Computed values

We ran r2SCANh on KHI₂ (I4/mcm) and found that its high-frequency relative permittivity is 3.28, its frequency of the softest optical mode at the Brillouin-zone center is 29 1/cm and its highest phonon frequency at Γ with the non-analytical term correction is 1065 1/cm.